DFT (PBEsol) gives hexagonal Pd$_5$Pt [P$\bar{6}$2m] a bulk elastic modulus of 216 GPa.
MACE-MPA-0 (machine-learned potential) predicts that hexagonal CdAl$_2$C [P6$_3$/mmc] (on the lattice of GaAl2C) has a bulk elastic modulus of 134 GPa.